an O vacancy in amorphous InGaZnO4 (cooled at 270 K/ps), 168-atom sample no. 3, Fermi level at the conduction band minimum, against ½O2
functional: HSE06
remark: a learned potential made the glass; not checked against measurements
formation energy at the most stable site (charge +2): 2.34 eV
formation energy at the most stable site (charge 0): 2.01 eV